Calculated properties

1. tetragonal ScZrN2 (scandium zirconium nitride) [P4/mmm], (110) face, slab thickness = 9.0 Å: DFT (LDA) (remark: doubtful: it includes the strain energy of another functional's geometry) surface energy γ 1.72 J/m2
2. orthorhombic TiTe (titanium telluride) [Pnma], (100) face, slab thickness = 10.1 Å: DFT-HSE06 (remark: doubtful: it includes the strain energy of another functional's geometry) surface energy γ 1.49 J/m2